DFT-PBEsol gives intermetallic LuLa(11-20) surface (P-6m2, #187) (7.1 Å thick film) a specific surface energy of 0.95 J m⁻².
PBE+D3(BJ) gives the (11-20) face of sodium bismuth sulfide NaBiS2 (R-3m, #166) (8.1 Å thick film) (remark: doubtful: it includes the strain energy of another functional's geometry) a specific surface energy of 0.74 J m⁻².
DFT-PBE predicts that the (100) face of indium gallium arsenide InGa2As3 (Imm2, #44) (4.1 Å thick film) has a specific surface energy of 0.40 J m⁻².
DFT-PBEsol gives Th2S3-type Ti2O3(100) surface (11.7 Å thick film) a specific surface energy of 1.58 J m⁻².
As measured, Fe (bcc, Im-3m) has a mean surface energy of 2.1 J/m². EAM (force field) predicts that the (001) surface of Fe (Fm-3m) (10.2 Å film) has a specific surface energy of 1.57 J m⁻².
optB88-vdW gives CrCo2Si Heusler alloy(110) surface (7.9 Å thick film) (remark: doubtful: it includes the strain energy of another functional's geometry) a specific surface energy of 2.34 J m⁻².
PET-OMat-S (machine-learned potential) predicts that the (001) face of gallium chloride GaCl2 (Pnna, #52) (9.5 Å thick film) has a specific surface energy of 0.01 J m⁻².
PET-OMAD-S (machine-learned potential) predicts that ordered PdGe0.5Si0.5(010) surface (Pmn2_1, #31) (11.6 Å thick film) has a specific surface energy of 1.43 J m⁻².
SevenNet-0 (machine-learned potential) gives the (110) surface of Li (Im-3m) (7.3 Å film) a specific surface energy of 0.26 J m⁻².
DFT-PBEsol gives the (11-20) face of hafnium zirconium niobium nitride HfZrNbN3 (P3m1, #156) (4.8 Å thick film) a specific surface energy of 2.82 J m⁻².
PET-OMAD-S (machine-learned potential) gives the (100) face of hafnium molybdenum nitride HfMoN2 (Pnnm, #58) (7.5 Å thick film) a specific surface energy of 2.09 J m⁻².
DFT (LDA) gives the (11-20) surface of TiTaNbC3 (P3m1) (7.7 Å film) a specific surface energy of 3.89 J m⁻².
MACE-MPA-0 (machine-learned potential) gives the (11-20) face of titanium cobalt copper antimonide Ti2CoCuSb2 (R3m, #160) (8.4 Å thick film) a specific surface energy of 1.30 J m⁻².
rSCAN gives the (11-20) face of titanium niobium carbide TiNbC2 (R-3m, #166) (7.7 Å thick film) (remark: doubtful: it includes the strain energy of another functional's geometry) a specific surface energy of 3.57 J m⁻².
PET-OMat-S (machine-learned potential) gives the (010) face of iron cobalt boride FeCoB2 (P2_1/m, #11) (4.5 Å thick film) a specific surface energy of 3.06 J m⁻².
DFT-PBEsol gives the (010) face of hafnium zirconium nitride HfZr2N3 (Immm, #71) (6.8 Å thick film) a specific surface energy of 1.64 J m⁻².
SevenNet-l3i5 (machine-learned potential) predicts that chalcopyrite AgGaS2(110) surface (10.0 Å thick film) has a specific surface energy of 0.35 J m⁻².
MACE-MPA-0+D3(BJ) (machine-learned potential) gives trigonal Te(10-11) surface (P3_221, #154) (8.4 Å thick film) (remark: doubtful) a specific surface energy of 0.44 J m⁻².
DFT-PBE gives the (11-20) surface of MoTiC2 (P-6m2) (3.6 Å film) (remark: doubtful: it includes the strain energy of another functional's geometry) a specific surface energy of 2.00 J m⁻².
DFT (LDA) predicts that the (101) face of cobalt boride Co2B (I4/mcm, #140) (4.8 Å thick film) (remark: doubtful: it includes the strain energy of another functional's geometry) has a specific surface energy of 3.36 J m⁻².
DFT-PBE predicts that intermetallic Fe3CoPtNi(010) surface (Amm2, #38) (7.4 Å thick film) has a specific surface energy of 2.26 J m⁻².
DFT-PBE gives GaAlAsBi(11-20) surface (R3m, #160) (10.8 Å thick film) a specific surface energy of 0.35 J m⁻².
SevenNet-0 (machine-learned potential) gives the (10-10) face of indium aluminum sulfide InAlS3 (R-3, #148) (3.7 Å thick film) a specific surface energy of 0.08 J m⁻².
vdW-DF-C09 gives the (100) surface of WRuN (P4/nmm) (5.7 Å film) (remark: doubtful: it includes the strain energy of another functional's geometry) a specific surface energy of 3.07 J m⁻².
DFT (LDA) gives intermetallic FeCoNi(010) surface (Imm2, #44) (5.2 Å thick film) a specific surface energy of 3.09 J m⁻².
DFT-PBE gives wurtzite HgTe(10-10) surface (8.0 Å thick film) (remark: doubtful: it includes the strain energy of another functional's geometry) a specific surface energy of 0.07 J m⁻².
PBE+D3 predicts that Ag3Br2I(110) surface (I4/mmm, #139) (5.8 Å thick film) (remark: doubtful: it includes the strain energy of another functional's geometry) has a specific surface energy of 0.28 J m⁻².
DFT-PBE predicts that ordered CdS0.5Se0.5(11-20) surface (R-3m, #166) (7.9 Å thick film) has a specific surface energy of 0.42 J m⁻².
PBE+D4 predicts that In3AsSb2(010) surface (Imm2, #44) (13.5 Å thick film) (remark: doubtful: it includes the strain energy of another functional's geometry) has a specific surface energy of 0.54 J m⁻².
DFT-PBE gives Ti2BC(100) surface (P2_1/m, #11) (8.7 Å thick film) (remark: doubtful: it includes the strain energy of another functional's geometry) a specific surface energy of 1.60 J m⁻².
DFT-PBEsol gives the (100) surface of PbCaH4 (Pmn21) (5.4 Å film) a specific surface energy of 0.51 J m⁻².
DFT-PBE predicts that fluorite-type CoSi2(110) surface (Fm-3m, #225) (7.5 Å thick film) (remark: doubtful: it includes the strain energy of another functional's geometry) has a specific surface energy of 1.68 J m⁻².